Simulation summary

Within DFT (r2SCAN), Cu5Al [P-62m] is found to have a bulk modulus B of 156 GPa.
Within DFT (r2SCAN), Ca2Nd2NiMnO8 [P2_1] is found to have a bulk modulus B of 147 GPa.
Within r²SCAN+U, Mg14ZnFeSi8O32 [P-1] is found to have a bulk modulus B of 133 GPa.
Within r²SCAN+rVV10, Ag6CdBr8 [Fm-3m] is found to have a bulk modulus B of 42 GPa.
Within DFT (r2SCAN), Ta5C4 [C2/m] is found to have a bulk modulus B of 286 GPa.
Within DFT (r2SCAN), PrInO3 [Pnma] is found to have a bulk modulus B of 162 GPa.
Within DFT-PBEsol, Ta2V3Si [P6_3/mmc] is found to have a bulk modulus B of 213 GPa.
Within DFT (r2SCAN), Ba2RuO3 [Immm] is found to have a bulk modulus B of 97 GPa.
Within DFT (r2SCAN), NiZr2S4 [C2/m] is found to have a bulk modulus B of 82 GPa.
K4Be3O5 [C2/c] was studied in DFT (r2SCAN), where its bulk modulus B equals 52 GPa.
Cu3In3O8 [C2/m] was studied in DFT (r2SCAN), where its bulk modulus B equals 149 GPa.
HgIn4Te2Se [Cm] was studied in r²SCAN+rVV10, where its bulk modulus B equals 23 GPa.
Within r²SCAN+rVV10, La3HgO [Imma] is found to have a bulk modulus B of 72 GPa.
MgPtSi [Pnma] was studied in DFT (r2SCAN), where its bulk modulus B equals 132 GPa.
Within DFT (r2SCAN), Lu3MgCo2 [P4/mmm] is found to have a bulk modulus B of 66 GPa.
Within r²SCAN+rVV10, Cs2ZnSnTe4 [I-42m] is found to have a bulk modulus B of 20 GPa.
Within r²SCAN+rVV10, SnSe3 [P21/m] is found to have a bulk modulus B of 21 GPa.
TiNbTc2 [Fm-3m] was studied in DFT (r2SCAN), where its bulk modulus B equals 234 GPa.
Ba5Ga4Se10 [Fmm2] was studied in r²SCAN+rVV10, where its bulk modulus B equals 38 GPa.
Within r²SCAN+rVV10, BaAu2S2 [I4_1/amd] is found to have a bulk modulus B of 42 GPa.
Mg6Cu2In [Immm] was studied in DFT (LDA), where its bulk modulus B equals 54 GPa.
Ti2CuSb3 [P-4m2] was studied in DFT (r2SCAN), where its bulk modulus B equals 101 GPa.
Within DFT-PBEsol, B20 CrGe is found to have a bulk modulus B of 172 GPa.
Within r²SCAN+rVV10, TlLaTe4 [P4/nbm] is found to have a bulk modulus B of 34 GPa.